Q: What does rev-vdW-DF2 give for Ti2VSe6 in C2/m?
A: The net magnetic moment is 0.1 μB/atom.